Calculations on a strontium-for-potassium substitution in monoclinic Rb₃KAg₂Sb₂ (Pm) (1 in 4) with r²SCAN+D3(BJ)-ATM+SOC yield a calculated widest gap near the Fermi level of 1.351 eV and a calculated gap between filled and empty levels of 0.000 eV.

Calculations on the (112̄0) surface of trigonal Pd₂CuIn (P3m1) (7.3 Å film) with HSE yield a density of states within about 0.2 eV of the Fermi level of 0.363 states/eV per atom.

With r²SCAN, we obtain for an indium-for-gold substitution in tetragonal Sc₂AuAg₃ (P4mm) (1 in 4) a lattice constant a of 3.548 Å, a lattice constant c of 8.919 Å, a mean distance from the doped site to its 10 nearest neighbours of 2.965 Å and a change in volume per atom of 1.241 %.

Calculations on a neutral Ag vacancy in AgCu7 (P2/m) (32-atom cell) with r²SCAN+D4 yield a density of states within about 0.4 eV of the Fermi level of 0.280 states/eV per atom.